First-principles data

crystal	symmetry	method	spin Hall conductivity (HSE06) [ħ/e S/cm]	HSE06 spin Hall conductivity with spin polarization parallel to the spin current [ħ/e S/cm]
monoclinic Hf2Bi	C2/m, monoclinic	HSE06, intrinsic part, bands filled at 300 K	-387	363
orthorhombic Hg2ZnO3	Cmc2_1, orthorhombic	HSE06, intrinsic part, bands filled at 300 K	-6	12
orthorhombic CaPtZn2	Cmcm, orthorhombic	HSE06, intrinsic part, bands filled at 300 K	145	244
trigonal MgZn2Sb2	P-3m1, trigonal	HSE06, intrinsic part, bands filled at 300 K	106	48